First-principles data

compound & case & method & remark & lower bound on the uptake rate ratio of bare SiGe to SiO$_2$ at 400 °C (in orders of magnitude) & lower bound on the uptake rate ratio of bare SiGe to SiO$_2$ at 500 °C (in orders of magnitude) & lower bound on the uptake rate ratio of bare SiGe to SiO$_2$ at 600 °C (in orders of magnitude) & upper limit at 400 °C of the common logarithm of the rate of uptake on the bare SiGe surface normalised to that on SiO$_2$ & upper limit at 500 °C of the common logarithm of the rate of uptake on the bare SiGe surface normalised to that on SiO$_2$ & upper limit at 600 °C of the common logarithm of the rate of uptake on the bare SiGe surface normalised to that on SiO$_2$ \\
\hline
bare Si0.5Ge0.5(100), with buckled dimers (p(2×2)) versus amorphous SiO2 with 4.1 OH per nm² & initial uptake of (tert-butyl)phosphine with no inhibitor, precursor at 10 Pa & transition-state theory on r2SCAN+rVV10 (no better than guessing on published processes) & this method missed its lab check on sticking probabilities; first steps on ideal surfaces, not a film's selectivity; one patch of a glass that a learned potential made; the limits are for a further step that takes 1 s or no time; the slab has a lower form; this approach missed its lab check on selectivity; uptake on SiO2 may be too low; uptake on bare SiGe may be too low & 15.6 & 12.0 & 9.2 & 20.6 & 18.5 & 16.9 \\